First-principles data

1. clean (0001) facet of Ru, reaction Hf(NMe2)4 → Hf(NMe2)3* + NMe2* (Hf(NMe2)4 = tetrakis(dimethylamido)hafnium) at a full inhibitor layer of C6H6 (bound by C6H6 → C6H6*; 2.5 per nm²), 1.57 nm² cell, gas at 10 Pa: transition-state theory on optB88-vdW//r²SCAN+rVV10 (remark: not checked against measurements; from a constrained structure, not a true saddle; includes a rearrangement of the surface; the inhibitors move aside, over an unknown barrier; the product can fall back, so it assumes a further step that takes 1 s; with estimated vibrations) common logarithm of the net per-site reaction rate in s⁻¹ at 150 °C, competition from other reactions ignored -20.8, common logarithm of the net per-site reaction rate in s⁻¹ at 250 °C, competition from other reactions ignored -20.6, common logarithm of the net per-site reaction rate in s⁻¹ at 350 °C, competition from other reactions ignored -20.5
2. amorphous HfO2 with 6.7 OH per nm², reaction O-[C4H12NSi]* + HfCl4 → O-HfCl3* + [C4H12NSi]Cl at a full inhibitor layer of bis(dimethylamino)dimethylsilane (bound by SiMe2(NMe2)2 + H* → SiC4H12N* + C2H7N; 1.7 per nm²), less one molecule per cell,, 1.19 nm² cell, gas at 10 Pa: transition-state theory on HSE06-D3(BJ)//r²SCAN+rVV10 (remark: not checked against measurements; from a constrained structure, not a true saddle; one patch of a glass that a learned potential made; other bonds change too; with estimated vibrations) common logarithm of the net per-site reaction rate in s⁻¹ at 150 °C, competition from other reactions ignored -11.6, common logarithm of the net per-site reaction rate in s⁻¹ at 250 °C, competition from other reactions ignored -6.9, common logarithm of the net per-site reaction rate in s⁻¹ at 350 °C, competition from other reactions ignored -3.7
3. amorphous Al2O3 with 7.2 OH per nm², reaction O-H* + MoCp2H2 → O-MoH2(C5H5)* + CpH (MoCp2H2 = bis(cyclopentadienyl)dihydridomolybdenum) at a full inhibitor layer of acetylacetone (enol) (bound by Hacac + OH* → C5H7O2* + H2O; 3.6 per nm²), 1.11 nm² cell, gas at 10 Pa: transition-state theory on HSE06-D3(BJ)//r²SCAN+rVV10 (remark: not checked against measurements; from a constrained structure, not a true saddle; one patch of a glass that a learned potential made; the final products' energy is unknown; the slab has a lower form; with estimated vibrations) common logarithm of the net per-site reaction rate in s⁻¹ at 150 °C, competition from other reactions ignored -53.5, common logarithm of the net per-site reaction rate in s⁻¹ at 250 °C, competition from other reactions ignored -43.4, common logarithm of the net per-site reaction rate in s⁻¹ at 350 °C, competition from other reactions ignored -36.6
4. amorphous SiO₂ surface with an OH density of 4.1 nm⁻², reaction [C7H18NO2Si]* + Ru(tmm)(CO)3 → [C7H18NO2Si]Ru(tmm)(CO)2* + CO (Ru(tmm)(CO)3 = tricarbonyl(trimethylenemethane)ruthenium) at a full inhibitor layer of (3-aminopropyl)triethoxysilane (bound by APTES + H* → SiC7H18NO2* + C2H6O; 1.4 per nm²), less one molecule per cell,, 1.45 nm² cell, gas at 10 Pa: transition-state theory on HSE06-D3(BJ)//r²SCAN+rVV10 (remark: not checked against measurements; an unconfirmed saddle; one patch of a glass that a learned potential made; the slab has a lower form; with estimated vibrations) common logarithm of the net per-site reaction rate in s⁻¹ at 150 °C, competition from other reactions ignored -21.4, common logarithm of the net per-site reaction rate in s⁻¹ at 250 °C, competition from other reactions ignored -17.7, common logarithm of the net per-site reaction rate in s⁻¹ at 350 °C, competition from other reactions ignored -15.1
5. clean (0001) facet of Co, reaction HfCp(OMe)3 → Hf(C5H5)(OMe)2* + OMe* (HfCp(OMe)3 = (cyclopentadienyl)trimethoxohafnium), 0.84 nm² cell, gas at 10 Pa: transition-state theory on optB88-vdW//r²SCAN+rVV10 (remark: r2SCAN+rVV10 missed its lab check on sticking probabilities; crowded by its periodic images; the product can fall back, so it assumes a further step that takes 1 s) common logarithm of the net per-site reaction rate in s⁻¹ at 150 °C, competition from other reactions ignored -0.9, common logarithm of the net per-site reaction rate in s⁻¹ at 250 °C, competition from other reactions ignored -2.0, common logarithm of the net per-site reaction rate in s⁻¹ at 350 °C, competition from other reactions ignored -4.5, common logarithm of the net per-site reaction rate in s⁻¹ at 450 °C, competition from other reactions ignored -6.2
6. bare TiN(100), reaction Ru(tmm)(CO)3 → Ru(tmm)(CO)2* + CO* (Ru(tmm)(CO)3 = tricarbonyl(trimethylenemethane)ruthenium) at a full inhibitor layer of ethanol (bound by EtOH → C2H5O* + ½ H2; 6.7 per nm²), 1.78 nm² cell, gas at 10 Pa: transition-state theory on r²SCAN+rVV10 (remark: not checked against measurements; its electronic state is in doubt; the product can fall back, so it assumes a further step that takes 1 s; with estimated vibrations) common logarithm of the net per-site reaction rate in s⁻¹ at 150 °C, competition from other reactions ignored -25.9, common logarithm of the net per-site reaction rate in s⁻¹ at 250 °C, competition from other reactions ignored -21.9, common logarithm of the net per-site reaction rate in s⁻¹ at 350 °C, competition from other reactions ignored -20.4
7. clean (110) facet of W, reaction Si2Cl6 → Si(SiCl3)Cl2* + Cl* at a full inhibitor layer of (dimethylamino)trimethylsilane (bound by SiMe3(NMe2) → SiC5H14N* + ½ H2; 2.0 per nm²), less one molecule per cell,, 1.48 nm² cell, gas at 10 Pa: transition-state theory on optB88-vdW//r²SCAN+rVV10 (remark: not checked against measurements; an unconfirmed saddle; its electronic state is in doubt; other bonds change too; with estimated vibrations) common logarithm of the net per-site reaction rate in s⁻¹ at 250 °C, competition from other reactions ignored 4.1, common logarithm of the net per-site reaction rate in s⁻¹ at 400 °C, competition from other reactions ignored 4.1, common logarithm of the net per-site reaction rate in s⁻¹ at 550 °C, competition from other reactions ignored 4.0
8. hydroxylated m-ZrO₂(1̄11) with 4.5 bridging OH/nm², reaction O-H* + Ru(tmm)(CO)3 → O-Ru(CO)3(tmm·H)* (Ru(tmm)(CO)3 = tricarbonyl(trimethylenemethane)ruthenium) at a full inhibitor layer of acetylacetone (enol) (bound by Hacac + OH* → C5H7O2* + H2O; 3.0 per nm²), 1.33 nm² cell, gas at 10 Pa: transition-state theory on rev-vdW-DF2//r²SCAN+rVV10 (remark: not checked against measurements; from a constrained structure, not a true saddle; the final products' energy is unknown; with estimated vibrations) common logarithm of the net per-site reaction rate in s⁻¹ at 150 °C, competition from other reactions ignored -38.6, common logarithm of the net per-site reaction rate in s⁻¹ at 250 °C, competition from other reactions ignored -31.4, common logarithm of the net per-site reaction rate in s⁻¹ at 350 °C, competition from other reactions ignored -26.4
9. 2×1 reconstruction of Si(100) with one OH and one H coadsorbed on each dimer and OH at the same end of every dimer in a row, reaction O-H* + MoO2Cl2 → O-MoO2Cl* + HCl at a full inhibitor layer of (dimethylamino)trimethylsilane (bound by SiMe3(NMe2) + H* → SiC3H9* + C2H7N; 3.4 per nm²), less one molecule per cell,, 1.18 nm² cell, gas at 10 Pa: transition-state theory on optB88-vdW//r²SCAN+rVV10 (remark: not checked against measurements; an unconfirmed saddle; with estimated vibrations) common logarithm of the net per-site reaction rate in s⁻¹ at 250 °C, competition from other reactions ignored -0.5, common logarithm of the net per-site reaction rate in s⁻¹ at 400 °C, competition from other reactions ignored -0.6, common logarithm of the net per-site reaction rate in s⁻¹ at 550 °C, competition from other reactions ignored -0.6
10. clean (110) facet of Mo, reaction [C5H14NSi]* + GaMe3 → Me* + [C5H14NSi]GaMe2* (GaMe3 = trimethylgallium) at a full inhibitor layer of (dimethylamino)trimethylsilane (bound by SiMe3(NMe2) → SiC5H14N* + ½ H2; 2.0 per nm²), 1.54 nm² cell, gas at 10 Pa: transition-state theory on optB88-vdW//r²SCAN+rVV10 (remark: not checked against measurements; from a constrained structure, not a true saddle; the product can fall back, so it assumes a further step that takes 1 s; with estimated vibrations) common logarithm of the net per-site reaction rate in s⁻¹ at 150 °C, competition from other reactions ignored -16.5, common logarithm of the net per-site reaction rate in s⁻¹ at 250 °C, competition from other reactions ignored -16.1, common logarithm of the net per-site reaction rate in s⁻¹ at 350 °C, competition from other reactions ignored -15.8
11. a-Si₃N₄ surface bearing 4.3 NH₂ groups and 4.3 NH groups per nm², reaction N-H* + AlH3(NMe3) → N-AlH2(NMe3)* + H2 (AlH3(NMe3) = trihydrido(trimethylamine)aluminium), 1.16 nm² cell, gas at 10 Pa: transition-state theory on ωB97M-V//r²SCAN+rVV10 (remark: r2SCAN+rVV10 missed its lab check on sticking probabilities; its edge-sharing tetrahedra may be unusually reactive; one patch of a glass that a learned potential made; the slab has a lower form; with estimated vibrations) common logarithm of the net per-site reaction rate in s⁻¹ at 150 °C, competition from other reactions ignored -3.5, common logarithm of the net per-site reaction rate in s⁻¹ at 250 °C, competition from other reactions ignored -2.7, common logarithm of the net per-site reaction rate in s⁻¹ at 350 °C, competition from other reactions ignored -2.2, common logarithm of the net per-site reaction rate in s⁻¹ at 450 °C, competition from other reactions ignored -1.8
12. clean (111) facet of Cu, reaction aniline → C6H6N* + H* (by C-H scission), 0.88 nm² cell, gas at 10 Pa: transition-state theory on rev-vdW-DF2//r²SCAN+rVV10 (remark: this method missed its lab check on sticking probabilities; assumes that the H is carried off; with estimated vibrations) common logarithm of the net per-site reaction rate in s⁻¹ at 150 °C, competition from other reactions ignored -6.8, common logarithm of the net per-site reaction rate in s⁻¹ at 250 °C, competition from other reactions ignored -5.6, common logarithm of the net per-site reaction rate in s⁻¹ at 350 °C, competition from other reactions ignored -4.7, common logarithm of the net per-site reaction rate in s⁻¹ at 450 °C, competition from other reactions ignored -4.0